Computed values

At the PBEsol on r2SCAN geometries level, Zr on Ru's site in amorphous Ru72B28 (mean over sites) (remark: the same calculation in r2SCAN missed its lab check; a learned potential made the glass; some hops don't start from their lowest state; only 1 site gave a value; sites were chosen for an easy hop of the host's atom) shows an activation energy offset from ruthenium self-diffusion by vacancy hopping (migration energy difference minus vacancy binding energy) of -1.79 eV.